{"formula": "Hf4InC2Se", "sg": "P-6m2", "xc": "AM05", "density of states within about 0.2 eV of the Fermi energy [states/eV per atom]": 0.179}
{"formula": "half-Heusler MgPtSb", "sg": "F-43m", "xc": "HSE06", "density of states within about 0.2 eV of the Fermi energy [states/eV per atom]": 0.352, "average Fermi velocity [10⁵ m/s]": 9.483}
{"formula": "Cu2HgSnSe3Te", "sg": "Cm", "case": "-1% (010) biaxial strain", "xc": "LDA", "density of states within about 0.2 eV of the Fermi energy [states/eV per atom]": 0.083, "energy difference ΔE with respect to the unstrained lattice [meV/atom]": 1.333, "average in-plane normal stress (+ tensile, − compressive) [GPa]": -0.869}
{"formula": "BaSrMg2", "sg": "P4/mmm", "xc": "r²SCAN", "density of states within about 0.2 eV of the Fermi energy [states/eV per atom]": 0.885, "average Fermi velocity [10⁵ m/s]": 4.113}
{"formula": "AuAsTe4", "sg": "C2/m", "case": "at p = 1.5 GPa", "xc": "r²SCAN", "density of states within about 0.2 eV of the Fermi energy [states/eV per atom]": 0.467}
{"formula": "CaF2-type CoSi2", "case": "+3% (110) biaxial strain", "xc": "HSE06", "density of states within about 0.2 eV of the Fermi energy [states/eV per atom]": 0.275, "average Fermi velocity [10⁵ m/s]": 9.086}
{"formula": "HfPd6Cd", "sg": "P4/mmm", "xc": "PBEsol", "density of states within about 0.2 eV of the Fermi energy [states/eV per atom]": 0.743, "modulus of rigidity (Hill average) [GPa]": 64.26, "aggregate Young's modulus Y (VRH) [GPa]": 172.2, "elastic modulus C11 [GPa]": 228.0, "elastic modulus C12 [GPa]": 160.6, "elastic modulus C13 [GPa]": 153.2}
{"formula": "CaVPt2Sn", "sg": "I-4m2", "xc": "r²SCAN", "density of states within about 0.2 eV of the Fermi energy [states/eV per atom]": 0.655}
{"formula": "Zr3Cu3SiGe2", "sg": "P-62m", "xc": "r²SCAN", "density of states within about 0.2 eV of the Fermi energy [states/eV per atom]": 0.519}
{"formula": "La2AlTe", "sg": "P4/mmm", "case": "using the La2GaTe cell parameters", "xc": "LDA", "density of states within about 0.2 eV of the Fermi energy [states/eV per atom]": 0.757, "average Fermi velocity [10⁵ m/s]": 3.210}
{"formula": "CoPdAg2In", "sg": "P3m1", "case": "+0.8% (0001) biaxial strain", "xc": "TASK", "density of states within about 0.2 eV of the Fermi energy [states/eV per atom]": 0.488, "spin polarization around the Fermi energy [%]": -30.83, "largest atomic spin magnetic moment [μ_B]": 2.203}
{"formula": "LuZr2N3", "sg": "P-3m1", "xc": "optB86b-vdW+U", "density of states within about 0.2 eV of the Fermi energy [states/eV per atom]": 0.261}